Calculated properties

aluminum-doped germanium (Fd-3m) with a substitutional dopant concentration of 8.1×10²⁰ cm⁻³ (1.85 at.%), periodic array of neutral dopants, at the undoped r2SCAN lattice, no spin-orbit coupling, conduction band edge taken at L | TASK on r2SCAN geometries (remark: not checked against measurements) | number of free holes per dopant: 1
GaAs (F-43m) with Cd on 6.25% of the Ga sites (1.4×10²¹ cm⁻³), periodic array of neutral dopants, at the undoped r2SCAN lattice, no spin-orbit coupling | HSE06 on r2SCAN geometries (remark: not checked against measurements) | number of free holes per dopant: 1 | computed band gap of the undoped host: 1.300 eV
GaAs (F-43m) with Ge on 3.12% of the As sites (6.9×10²⁰ cm⁻³), periodic array of neutral dopants, at the undoped r2SCAN lattice, no spin-orbit coupling | LAK on r2SCAN geometries (remark: not checked against measurements) | number of free holes per dopant: 1
Si3Ge:B (P-4m2, [B] = 7.5×10²⁰ cm⁻³, 6.25% of Ge sites), ordered alloy, periodic array of neutral dopants, at the undoped r2SCAN lattice, no spin-orbit coupling | TASK on r2SCAN geometries (remark: not checked against measurements) | number of free holes per dopant: 1
heavily doped InP (F-43m) with 3.7% substitution of In by Be ([Be] = 7.3×10²⁰ cm⁻³), periodic array of neutral dopants, at the undoped r2SCAN+rVV10 lattice, no spin-orbit coupling | HSE06 on r2SCAN geometries (remark: not checked against measurements) | number of free holes per dopant: 1 | computed band gap of the undoped host: 1.401 eV
heavily doped InAs (F-43m) with 3.7% substitution of In by Zn ([Zn] = 6.6×10²⁰ cm⁻³), periodic array of neutral dopants, at the undoped r2SCAN+rVV10 lattice, no spin-orbit coupling | r2SCAN (remark: not checked against measurements) | number of free holes per dopant: 1
thallium-doped germanium (Fd-3m) with a substitutional dopant concentration of 3.4×10²⁰ cm⁻³ (0.781 at.%), periodic array of neutral dopants, at the undoped r2SCAN lattice, no spin-orbit coupling, conduction band edge taken at L | r2SCAN (remark: not checked against measurements) | number of free holes per dopant: 1
2H-MoS2:As (P63/mmc, 6.25% S-site substitution, [As] = 2.3×10²¹ cm⁻³), bulk layered crystal, periodic array of neutral dopants, at the undoped r2SCAN+rVV10 lattice, no spin-orbit coupling | TASK on r2SCAN+rVV10 geometries (remark: not checked against measurements) | number of free holes per dopant: 1
P-doped 2H-MoSe2 (P63/mmc) with 1.56% of Se sites substituted (5.0×10²⁰ cm⁻³), bulk layered crystal, periodic array of neutral dopants, at the undoped r2SCAN+rVV10 lattice, no spin-orbit coupling | TASK on r2SCAN+rVV10 geometries (remark: not checked against measurements) | number of free holes per dopant: 1
3C-SiC (F-43m) with Ga on 0.926% of the Si sites (4.5×10²⁰ cm⁻³), periodic array of neutral dopants, at the undoped r2SCAN lattice, no spin-orbit coupling | LAK on r2SCAN geometries (remark: not checked against measurements) | number of free holes per dopant: 1
SiGe (F-43m) with Ga on 3.7% of the Ge sites (8.7×10²⁰ cm⁻³), ordered alloy, periodic array of neutral dopants, at the undoped r2SCAN lattice, no spin-orbit coupling | HSE06 on r2SCAN geometries (remark: not checked against measurements) | number of free holes per dopant: 1 | computed band gap of the undoped host: 1.100 eV
InP (F-43m) with Si on 1.56% of the P sites (3.1×10²⁰ cm⁻³), periodic array of neutral dopants, at the undoped r2SCAN+rVV10 lattice, no spin-orbit coupling | LAK on r2SCAN geometries (remark: not checked against measurements) | number of free holes per dopant: 1
4H-SiC (P63mc) with B on 2.78% of the Si sites (1.3×10²¹ cm⁻³), periodic array of neutral dopants, site beside 4 C (hexagonal), at the undoped r2SCAN lattice, site symmetry 3m, no spin-orbit coupling | TASK on r2SCAN geometries (remark: not checked against measurements; another form is close in energy, and other methods may prefer it) | number of free holes per dopant: 1
2H-MoTe2:Ta (P63/mmc, 12.5% Mo-site substitution, [Ta] = 1.6×10²¹ cm⁻³), bulk layered crystal, periodic array of neutral dopants, at the undoped r2SCAN+rVV10 lattice, no spin-orbit coupling | TASK on r2SCAN+rVV10 geometries (remark: not checked against measurements) | number of free holes per dopant: 1
Si3Ge (P-4m2) with In on 2.08% of the Si sites (7.5×10²⁰ cm⁻³), ordered alloy, periodic array of neutral dopants, site beside 2 Si and 2 Ge, at the undoped r2SCAN lattice, site symmetry mm2, no spin-orbit coupling | r2SCAN (remark: not checked against measurements; another form is close in energy, and other methods may prefer it) | number of free holes per dopant: 1
2H-WS2 (P63/mmc) with As on 2.08% of the S sites (7.7×10²⁰ cm⁻³), bulk layered crystal, periodic array of neutral dopants, at the undoped r2SCAN+rVV10 lattice, no spin-orbit coupling | LAK on r2SCAN+rVV10 geometries (remark: not checked against measurements) | number of free holes per dopant: 1